Task: estimate the r2SCAN-D4/SMD//B3LYP-D4 with 12 explicit outer waters result for the aqueous equilibrium [Al(H2O)6]³⁺ + C6H15NO3 ⇌ [Al(C6H15NO3)(H2O)5]³⁺ + H2O (ligand, in any protonation state: triethanolamine) (remark: the same calculation in ωB97M-V/SMD missed its lab check; the method's mean absolute error on like measurements is 2.9 log units).
Answer: log10 of the stability constant at 25 °C 7.6

Q: What does DLPNO-CCSD(T)/CBS//B3LYP-D4 plus ωB97M-V/SMD solvation with no outer waters give for the aqueous equilibrium [Pt(C2H8N2)(H2O)2]²⁺ + C2H8N2 ⇌ [Pt(C2H8N2)2]²⁺ + 2 H2O (ligand, in any protonation state: ethylenediamine) (remark: the same calculation in ωB97M-V/SMD missed its lab check; the method's mean absolute error on like measurements is 9.5 log units)?
A: The log10 of the stability constant at 25 °C is 32.0.

Task: estimate the PBE0-D3(BJ)/SMD//B3LYP-D4 with 12 explicit outer waters result for the aqueous equilibrium [Ru(H2O)6]³⁺ + C6H18N4 ⇌ [Ru(C6H18N4)(H2O)2]³⁺ + 4 H2O (ligand, in any protonation state: triethylenetetramine) (remark: the same calculation in ωB97M-V/SMD missed its lab check; the method's mean absolute error on like measurements is 3.3 log units).
Answer: log10 of the stability constant at 25 °C 41.6

Task: estimate the r2SCAN-D4/SMD//B3LYP-D4 with no outer waters result for the aqueous equilibrium [Cu(C5H7O2)(H2O)] + C5H7O2⁻ ⇌ [Cu(C5H7O2)2]⁻ + H2O (ligand, in any protonation state: acetylacetonate) (remark: the same calculation in ωB97M-V/SMD missed its lab check; the method's mean absolute error on like measurements is 10.1 log units).
Answer: log10 of the stability constant at 25 °C 7.6